First-principles data

Within r2SCAN+rVV10, rhombohedral Ga₂MgAs₂S₄ (space group No. 166) is found to have a bulk modulus of 35 GPa.